Computed values

r2SCAN meta-GGA predicts that the (100) surface plane of CdAg2SiTe4 (I-42m) (6.3 Å film) has an ionization potential of 5.3 eV.
vdW-DF2 predicts that the (100) surface plane of K4OBr2 (I4/mmm) (12.8 Å film) has an ionization potential of 3.0 eV.
r2SCAN meta-GGA predicts that the (11-20) surface plane of Ag6TeO6 (R-3) (10.3 Å film) has an ionization potential of 5.2 eV.
mBEEF predicts that the (11-20) surface plane of SrLi4As2 (R-3m) (4.4 Å film) has an ionization potential of 3.2 eV.
BEEF-vdW predicts that the (11-20) surface plane of ScYRb2S4 (P-3m1) (3.9 Å film) has an ionization potential of 5.4 eV.
HSE06 hybrid DFT predicts that the (110) surface plane of SrBa2Cl6 (Immm) (8.2 Å film) has an ionization potential of 8.0 eV.
GAM predicts that a two-dimensional structure of ordered Sb2SSe0.5Te1.5 (Cm) (1 layer) (remark: doubtful) has an ionization potential of 5.9 eV.
r2SCAN+rVV10 gives the (100) surface plane of β-CrRbCl3 (18.0 Å film) (remark: not the ground state) an ionization potential of 3.8 eV.
rev-vdW-DF2 gives the (11-20) surface of Pb4SnSSe4 (R3m) (6.4 Å film) an ionization potential of 4.7 eV.
HSE06 hybrid DFT gives the (110) surface plane of Bi2SnZn (I-42d) (6.9 Å film) an ionization potential of 4.5 eV.
DFT-LDA gives the (001) surface plane of GaBi3O6 (P21/c) (4.1 Å film) (remark: doubtful: the cell's symmetry or starting geometry may have kept it from a lower structure) an ionization potential of 4.7 eV.
SOGGA predicts that the (010) surface plane of Mn3NaO6 (C2/m) (8.4 Å film) has an ionization potential of 4.7 eV.